Simulation summary

According to HSE06-D3(BJ)//r2SCAN+rVV10, the (010) facet of YF₃ (1.66 nm^2 surface supercell) has a highest occupied level of the slab (relative to vacuum) of -10.58 eV and a lowest unoccupied level of the slab (relative to vacuum) of -1.39 eV.
At the r2SCAN+rVV10 level, the etch step (*N)2(*NH)SiF + HF(g) + HF(g) → (*N)(*NH)SiF2 + *NH + HF(g) (HF breaking the Si-N back bond (to *N), with a second HF as the proton's relay) on β-Si₃N₄(0001) (OH: 6.0 nm⁻², NH: 6.0 nm⁻²) (supercell cross-section 1.50 nm²) (remark: one edge is a state of the slab's back; the surface is metastable, as it has a lower form) shows a highest occupied level of the slab (before the step, relative to vacuum) of -6.56 eV, a lowest unoccupied level of the slab (before the step, relative to vacuum) of -1.94 eV, a highest occupied level of the slab (after the step, with any gaseous product gone, relative to vacuum) of -6.57 eV and a lowest unoccupied level of the slab (after the step, with any gaseous product gone, relative to vacuum) of -1.93 eV.
According to r2SCAN+rVV10, a neutral Pb atom on Si's site in hydrogen-covered Si(001) with a (2×1) reconstruction (slab area 2.36 nm² per cell) (remark: its k-points omit Γ, so the gap may be too wide) has a highest occupied level of the slab (with Pb in the third atomic layer (between the dimer rows), relative to vacuum) of -5.00 eV, a lowest unoccupied level of the slab (with Pb in the third atomic layer (between the dimer rows), relative to vacuum) of -3.65 eV, a highest occupied level of the slab (with Pb in the third atomic layer (under a dimer row), relative to vacuum) of -5.03 eV and a lowest unoccupied level of the slab (with Pb in the third atomic layer (under a dimer row), relative to vacuum) of -3.68 eV.
At the HSE06//r2SCAN+rVV10 level, initially unpassivated, dimerized germanium (100) in the buckled p(2×2) structure, after taking up 6.3 HCl per nm² by adsorption (1.28 nm^2 surface supercell) (remark: a rebuilt layer, which a real surface needn't reach; r2SCAN+rVV10 missed its lab check on level shifts) shows a highest occupied level of the slab (relative to vacuum) of -6.34 eV and a lowest unoccupied level of the slab (relative to vacuum) of -4.42 eV.